{"compound": "CV2", "space_group": "P-3m1", "method": "HSE06", "remark": "doubtful: the average over energy may be far from the value at the Fermi level itself, and can even change the other way", "average DOS within approximately ±0.4 eV of the Fermi level [states/eV per atom]": 0.347}
{"compound": "Ru3Ir", "space_group": "Pmmn", "system": "(100) surface, 4.3 Å film", "method": "PBEsol", "surface formation energy [J/m2]": 2.95}
{"compound": "zirconium manganese boride (ZrMn2B2)", "space_group": "I4/mmm", "system": "(100)-oriented surface, 11.8 Å thick film", "method": "r²SCAN", "surface formation energy [J/m2]": 2.42}
{"compound": "ScNi8P2", "space_group": "C2/m", "system": "(001) surface, 13.4 Å film", "method": "vdW-DF-cx", "remark": "doubtful: it includes the strain energy of another functional's geometry", "surface formation energy [J/m2]": 2.46}